Simulation summary

crystal & symmetry & system & functional & remark & result & experiment \\
\hline
Ca2CdI6 & P-31m & neutral Ca interstitial, 27-atom cell & r²SCAN+D3(BJ) & - & max. displacement of host atoms 0.412 angstrom & - \\
Au1 Hf1 N1(100) & Pmmn, #59 & t_film = 9.2 Å & r²SCAN & - & vacuum work function 3.87 eV & - \\
rock salt potassium bromide(001) & - & t_film = 13.1 Å & WC & - & CBM depth below vacuum 1.57 eV & KBr (Fm-3m): electron affinity = 0.8 eV \\
Pt1 Ru1 & P4/nmm, #129 & - & r²SCAN+D3(BJ)-ATM & - & volume 14.3 Å3/atom & - \\
Ba3 Fe1 O9 Ta2 & P-3m1, #164 & neutral vacancy on the O sublattice (next to 2 Ta), 30 atoms/cell & optB88-vdW & - & electronic density of states near the Fermi level (within about 0.4 eV) 0.274 states/eV per atom; spin polarisation near the Fermi level -76.03 %; total magnetic moment per cell 7.091 μ_B; largest local spin magnetic moment μ_spin 3.474 μ_B & - \\
Pd2GeO6 & C2/m & sheet, 3 layers & r²SCAN+D3(BJ)-ATM & - & CBM depth below vacuum 6.54 eV & - \\
Co2 Ge3 Rh1 Sc3(010) & Amm2, #38 & t_film = 11.0 Å & r²SCAN+rVV10 & - & vacuum work function 3.78 eV & - \\
Hg1 Li2 Se4 Si1(100) & I-42m, #121 & t_film = 11.4 Å & EV93 & - & E_vac − E_VBM 4.77 eV & - \\
Mg2 Se4 Te1 Zn3 & R3m, #160 & neutral antisite Te on the Se sublattice (site 4 of 4), relative to the pure elements, supercell of 40 atoms & PET-OMat-S (machine-learned potential) & - & ΔE_f 0.93 eV & - \\
Mg1 Nb2 S4 & Pnnm, #58 & neutral H at an interstitial site, relative to the pure elements, supercell of 28 atoms & LDA & doubtful: it includes the strain energy of another functional's geometry & ΔE_f 0.73 eV & - \\
F2 N2 Zn1 & C2/m, #12 & C atom occupying a N lattice site, site fraction 1/14 & rev-vdW-DF2 & - & total magnetic moment per cell 1 μ_B; largest local spin magnetic moment μ_spin 0.324 μ_B & - \\
In4 Pd1 Pt2 & R-3m, #166 & - & HSE & - & electronic density of states near the Fermi level (within about 0.2 eV) 0.384 states/eV per atom & - \\
IrCo2Ni & - & (11-20) film, about 8 Å thick & GGA-PBEsol & - & electronic density of states near the Fermi level (within about 0.2 eV) 1.498 states/eV per atom; spin polarisation near the Fermi level -48.75 %; largest local spin magnetic moment μ_spin 1.956 μ_B & - \\
Po2 Rb3 Se2 Ta1(110) & Fmm2, #42 & t_film = 17.0 Å & r²SCAN & - & theoretical E_gap 1.82 eV & - \\
Cd1 Mg1 O4 Zn2 & Pmm2, #25 & Hg atom occupying a Zn lattice site, site fraction 1/8 & r²SCAN & - & substitutional energy 2.82 eV & - \\
NbPd5Zn & P4/mmm & neutral Pd vacancy (11-fold site), 28-atom cell, from the pure elements & PET-MAD-S 1.6 (machine-learned potential) & - & ΔE_f 2.04 eV & - \\
Ca2 Cu2 Ga1 & - & (100)-oriented film, approximately 8 Å thick & GGA-PBEsol & - & lattice constant a 5.316 angstrom; unit-cell parameter b 8.887 angstrom; mean distance to the closest neighbouring atom 2.663 angstrom; z_max − z_min of the atomic positions 6.590 angstrom & - \\
TaNbCu3Al3 & P4mm & Co substituting for Cu (next to 2 Al, 6 Cu, 2 Nb and 2 Ta), 1 in 12 & r²SCAN & - & electronic density of states near the Fermi level (within about 0.4 eV) 0.550 states/eV per atom & - \\
ZnSnSb2 & I-42d & P substituting for Zn, 1 in 8 & HSE & - & theoretical HOMO-LUMO gap 0.000 eV & - \\
SrPbBaBN3 & I4/mmm & - & MN15 & - & E_onset (α = 10 μm⁻¹) 3.494 eV; optical reflectivity at a wavelength of 589 nm 19.27 %; index of refraction n for 589 nm light 2.564; k (589 nm) 0.000; index of refraction n for 193 nm light 1.441; k (193 nm) 2.082 & - \\
Ca1 O4 Ti2 & Cmcm, #63 & - & BEEF-vdW & - & electronic density of states near the Fermi level (within about 0.4 eV) 0.458 states/eV per atom & - \\
In1 Ti3 & Pm-3m, #221 & neutral vacancy on the Ti sublattice, In-rich environment, 32 atoms per supercell & PET-OMat-S (machine-learned potential) & - & ΔE_f 1.56 eV & - \\
Co2 Ni5 Pd1 & Pm, #6 & - & GGA-PBEsol & - & magnetic moment 0.86 Bohr magnetons per atom & - \\
Al3 Ni1 Pt1 & P3m1, #156 & - & LDA & - & volume 14.4 Å3/atom & - \\